| Formula | Space group | Case | Method | Remark | Result |
|---|---|---|---|---|---|
| a-InGaZnO (In:Ga:Zn = 4:2:3) | - | Zn atom (bonded to 5 O at 2.01 to 2.22 Å), defect-free, quenched sample 1 | r²SCAN | such values missed their lab check; a learned potential made the glass | QCC C_Q for Zn-67 -11.3 MHz; quadrupole asymmetry parameter η 0.49 |
| wurtzite beryllia | - | complex formed by an oxygen monovacancy and a nitrogen-for-oxygen substitution, in the lowest form on its migration path | r²SCAN | a rival form or path lies close; not checked against measurements | ΔV_rel (q = +1, E_F = E_V) 6.7 Å^3; relaxation volume ΔV_rel of the +1 charge state, Fermi energy at the conduction band edge 14.6 Å^3 |
| titanium disilicide (TiSi2) | #63 | aluminum-for-titanium substitution | r²SCAN | - | Ω_rel (supercell size: 216 sites) 2.7 Å^3; minimum interatomic distance between the defect atom and Si 2.59 Å; Bader net charge of the aluminum atom forming the defect 2.09 e |
| Ti-site-substituted CaTiO3 in the perovskite structure (1 Ge per 8 f.u.) | - | stress-free, space group P-1 | r2SCAN+rVV10 | not checked against measurements | O weight at the valence band maximum (VBM) 0.95; CBM Ti fraction 0.95 |
| tantalum monoarsenide (TaAs) | #109 | freestanding 1.21 nm (100) film, 7 atomic layers | PBEsol + non-self-consistent spin-orbit coupling on rescaled r2SCAN geometries | functionals differ widely on its moments | density of states at the Fermi level 0.486 states/(eV atom) |
| ZnTe | F-43m | I on Te's site, in the growth that favours it most, with chemical potentials relative to the elements of -1.06 eV for I and -1.07 eV for Te | r2SCAN+rVV10 with HSE06 band edges | not checked against measurements | formation energy at the VBM for charge state +1 -0.47 eV; formation energy at the VBM for charge state -1 3.71 eV; defect formation energy at mid-gap 0.69 eV |
| a-InGaZnO (In:Ga:Zn = 3:1:1) | - | H atom (neighbours In at 1.91 Å (which has 4 O), In at 1.92 Å (5 O); nearest O at 2.32 and 2.56 Å) at interstitial H (charge -1; as H on metal; nearest metals In at 1.9 Å, In at 1.9 Å, Ga at 2.7 Å, Zn at 3.0 Å and Zn at 3.0 Å) | LAK on r2SCAN geometries | such values missed their lab check, which had only other elements; a learned potential made the glass; usually not the lowest form at this charge; includes a lasting rearrangement of the glass | C_Q (e²qQ/h) of ²H 0.036 MHz; quadrupole asymmetry parameter η 0.81 |
| aqueous cleavage of the B-N bond of B(OH)2-NHB(NH2)2 (a cluster model of boron nitride) by F⁻ | - | 3 further explicit waters, etchant at 1 mol/L, an alternative to the lowest path found, associative path | ωB97M-V/SMD//B3LYP-D4 | this method missed its lab check | Gibbs free energy barrier at 25 °C (largest rise from the reactants or any preceding minimum) 82.3 kJ mol⁻¹ |
| Cl_O in amorphous In-Ga oxide (In:Ga = 1:2) | - | at an O site originally bonded to Ga at 1.88 Å, Ga at 1.94 Å, Ga at 2.03 Å, Ga at 2.07 Å | HISS | a learned potential made the glass; not checked against measurements; one site in one model; includes a lasting rearrangement of the glass | ΔE for filling V_O with ½Cl2 (q = 0 → +1, E_F = E_CBM, negative if favorable) -0.03 eV; ΔE for filling V_O with ½Cl2 (q = +2 → +1, E_F = E_CBM, negative if favorable) -0.85 eV |
| *MoOBr4 → *MoOBr3 + *Br on Mo3Si(110) (Si-terminated) | - | - | optB88-vdW//rev-vdW-DF2 | this method puts whole depositions too far uphill | reaction energy with each species adsorbed separately -0.65 eV |
| a-InGaZnO4 cooled at a rate of 270 × 10¹² K/s | - | O atom (bonded to 1 Ga and 2 Zn; 2.92 Å from the defect) at interstitial H (charge -1; as H on metal; nearest metals Zn at 1.6 Å, In at 1.8 Å, Zn at 3.0 Å, Ga at 3.2 Å and In at 3.3 Å) | r²SCAN | such values missed their lab check; a learned potential made the glass; usually not the lowest form at this charge; includes a lasting rearrangement of the glass | NQCC C_Q for ¹⁷O -4.56 MHz; quadrupole asymmetry parameter η 0.62 |
| the reaction Rh(C2H5)F3* → Rh(C2H5)F2* + F* on Al/Rh-terminated RhAl(110) | - | - | rev-vdW-DF2 | this method puts whole depositions too far uphill | reaction energy with each species adsorbed separately -0.13 eV |
| bare Ru(0001) | - | C atom (in CH3AlCl; bonded to 3 H and Al) of reacted AlMeCl2 (split into CH3AlCl (on Ru) and Cl (on Ru)), coverage 0.99 per nm² | PBEsol ΔSCF on r2SCAN+rVV10 geometries | not checked against measurements; other products may be lower | core-level C 1s binding-energy shift (relative to C bonded to 3 H and Al in gaseous AlMeCl2, after adding the adsorbate-free surface's work function) -2.25 eV |
| Si-O bond breaking by OH⁻(aq) in a cluster model of hydrogen silsesquioxane (SiH3-OSiH3) | - | 3 further explicit waters, etchant at 1 mol/L, associative path | LC-ωPBE-D3(BJ)/SMD//B3LYP-D4 | this method missed its lab check; the change with temperature is unreliable; rough, as its top isn't a saddle | log10 of the reaction rate per bond in 1/s from the Eyring equation at 80 °C with 1 M etchant 5.9 |
| monoclinic hafnium dioxide | #14 | complex formed by a silicon-for-hafnium substitution and a magnesium-for-hafnium substitution, charge -2, atom: Si with 4 O at 1.64 to 1.70 Å, part of the defect | HSE06 ΔSCF on r2SCAN geometries | such values missed their lab check; the frozen core may make Si's shifts 10 to 20% too large | Si 2p binding energy minus that of silicon substituting for hafnium in charge state 0 -0.73 eV |
| T-phase (P42/nmc) ZrO2 (100) film with 8 layers of metal ions and vacuum on both sides | - | indexed on a 3.6 × 3.6 × 5.2 Å cell, with 1 HCl taken up on each face per 37 Å² cell | r2SCAN+rVV10 | not checked against measurements | mean Bader charge of the cations in cation layer 1, counted inward from the surface and averaged over the two faces 2.62 e; mean Bader charge of the cations in cation layer 2, counted inward from the surface and averaged over the two faces 2.69 e; mean Bader charge of the cations in cation layer 3, counted inward from the surface and averaged over the two faces 2.68 e; mean Bader charge of the cations in cation layer 4, counted inward from the surface and averaged over the two faces 2.69 e |
| Si₂Ge≡Si• centre near the interface of SiO2 on Si0.5Ge0.5(001) pseudomorphically strained to Si | - | 0.8 Å into the Si0.5Ge0.5 from interface 2, total charge 0, reaction: Si• + H2O → Si-OH + H | r²SCAN | one path at one site in one model; the released atom ends up bonded, not free; not checked against measurements | IS energy referenced to the separated reactants, neutral dangling bond and gas-phase H2O 0.08 eV; energy at the top of the minimum-energy path relative to the unreacted neutral dangling bond and isolated H2O 1.12 eV; energy change from the isolated neutral dangling bond and gaseous H2O to the final state -0.53 eV |
| zinc-blende Si0.5Ge0.5 | - | complex formed by oxygen in an interstitial position and hydrogen in an interstitial position, an ordered alloy, charge 0, spin 1/2, about Cs symmetry, nucleus: O with 1 Si at 1.63 Å and 1 Ge at 1.85 Å, part of the defect, 2.6 Å from the atom with the most spin | DD-PBE0 on HSE06 geometries | this charge is never the stable one; the sign means little, as η is near 1 | C_Q(¹⁷O) -4.80 MHz |
| Si vacancy near the interface of SiO2 on Si(001) under 1.5% biaxial compression | - | 2.1 Å into the Si from interface 1, at a site bonded to 4 Si | HSE06 | one site in one model | net spin moment, q = 0 0.00 μ_B; shortest Si-Si distance across the vacancy in charge state 0 2.43 Å |
| H/Si(110) at a coverage of one H on every top-layer Si atom | - | etch step (*Si)(*SiH)2SiH + HF(g) + H2O(g) → (*Si)(*SiH)2SiF + H2(g) + H2O(g) (HF replacing H, with H2O as the proton's relay), 1.25 nm² cell | r2SCAN+rVV10 | its k-points omit Γ, so the gap may be too wide | bottom of the slab's unoccupied states relative to vacuum at the end of the step, with any evolved gas removed -3.37 eV |
| the aqueous oxidation of the Si-Si bond of Si(SiH3)F2-SiH3 (a cluster model of silicon) by Cl2 | - | 3 further explicit waters, etchant at 1 mol/L, multistep oxidation | LC-ωPBE-D3(BJ)/SMD//B3LYP-D4 | this method missed its lab check | Gibbs free energy barrier at 25 °C (largest rise from the reactants or any preceding minimum) 64.8 kJ mol⁻¹; log10 of the reaction rate per bond in 1/s from the Eyring equation at 25 °C with 1 M etchant 1.4 |
| aluminium phosphide (AlP) | #216 | four-layer hexagonal inclusion on (111), both faces together, repeated every 51 Å | TASK on r2SCAN geometries | not checked against measurements | calculated band gap of the perfect crystal 2.480 eV |
| biaxially strained (+1.5%) clean Si(001)-(2×1) | - | reaction Sb (second layer) + Si (top layer) → Sb (top layer) + Si (second layer) (direct exchange between the top two layers; the two bonded atoms swap places directly, with no adatom or vacancy to help), 2.44 nm² cell | rev-vdW-DF2//r2SCAN+rVV10 | not checked against measurements; a bare dimer is flat rather than buckled in some state; a structure isn't fully relaxed; its electronic state is in doubt; on this stretched face a flat dimer may be lower | reverse activation barrier with an intermediate as starting state 1.76 eV |
| a-InGaZnO (In:Ga:Zn = 4:1:1) | - | O atom (bonded to 3 In and 1 Ga; 2.53 Å from the defect) at interstitial H (charge -1; as a hydroxyl; nearest metals Ga at 2.5 Å, In at 2.6 Å, In at 2.7 Å, Ga at 2.8 Å and In at 3.1 Å) | r²SCAN | not checked against measurements; a learned potential made the glass; metals trap two of the electrons, and in HSE06 such forms are almost never as stable as charge +1; includes a lasting rearrangement of the glass; without the cell's charged background, about 0.2 eV higher per unit of positive charge; with the core hole its sign may differ | O 1s XPS binding energy shift (initial-state approximation) referenced to the mean of all O sites in the defect-free film -0.10 eV; initial-state O 1s core-level shift (CLS) from the same atom's binding energy in the pristine structure 0.01 eV |
| gas-phase reaction SnH3(OH) → SnH2(OH) + H | - | - | r2SCAN-D4//PBE0-D3(BJ) | - | bond-breaking enthalpy at 298 K 296.4 kJ mol⁻¹ |
| aqueous exchange reaction with reactants H3PO4 + Ta(O)(OH)2(NHTa(O)(OH)2) and products Ta(O)(OH)2(OP(O)(OH)2) + Ta(O)(OH)2(NH2) | - | undissociated molecules at 1 mol/L in pure water, no explicit solvent | r2SCAN-D4/SMD//B3LYP-D4 | checked against only a few measurements | reaction free energy at 25 °C -51.1 kJ mol⁻¹ |
| gaseous NiI2 | - | name: nickel diiodide | B2GP-PLYP-D3(BJ)//ωB97X-D3(BJ) | not checked against measurements | vertical ionisation energy (VIE) 8.86 eV; adiabatic electron affinity EA_ad 3.88 eV |
| the reaction SiClF2* → SiClF* + F* on Si-terminated PtSi(011) (axes b < a < c) | - | - | harmonic transition-state theory on optB88-vdW//rev-vdW-DF2 | the same calculation in rev-vdW-DF2 missed its lab check on barriers | log10 of the forward rate coefficient in s⁻¹ at 200 °C 5.8; log10 of the forward rate coefficient in s⁻¹ at 300 °C 7.0; log10 of the forward rate coefficient in s⁻¹ at 400 °C 7.8; base-10 logarithm of the per-site reverse rate constant in s⁻¹ at 300 °C and unit coverages 5.7 |
| ruthenium monoaluminide (RuAl) | #221 | carbon atoms inserted at random interstitial positions, 2.8 per 100 lattice sites | PBEsol | - | rms displacement u_rms of atoms from their lattice sites 0.12 Å; largest principal strain against the perfect crystal at equal volume (in any cell, uncertain by up to 2 points) 1.0 %; average number of Al neighbors per interstitial atom 2; average number of Ru neighbors per interstitial atom 4 |
| Ta_Al substitution at the Σ5 (210)[001] STGB in Cu3Au-type Al3Sc | - | 2.68 solute atoms per nm² | r²SCAN | - | minimum Ta–Al separation 2.75 Å; minimum Ta–Sc separation 2.98 Å; expansion normal to the boundary relative to the clean boundary 0.09 Å |
| transition state of the gas-phase ligand metathesis of NbF5 with SiH2Cl2 yielding NbHF4 and SiHCl2F | - | singlet path | ωB97X-D3(BJ) | - | interatomic distance R(Si-F) of the incipient bond 1.81 Å; MBO of the forming Si–F bond 0.61 |
| a-SiO2 slab with 4.1 surface OH per nm² | - | HfCl4 adsorbed on a full inhibitor layer of butyltrihydroxysilane (bound by Si(nBu)(OH)3 + H* → SiC4H11O2* + H2O; 2.8 per nm²), 1.45 nm² cell | transition-state theory on ωB97M-V//r2SCAN+rVV10 | not checked against measurements; one patch of a glass that a learned potential made; the slab has a lower form; with estimated vibrations | Arrhenius E_des for intact molecular desorption at 250 °C 1.84 eV; common logarithm of k_des in s⁻¹ for the molecularly adsorbed species leaving intact at 150 °C -4.5; common logarithm of k_des in s⁻¹ for the molecularly adsorbed species leaving intact at 250 °C -0.3; common logarithm of k_des in s⁻¹ for the molecularly adsorbed species leaving intact at 350 °C 2.5 |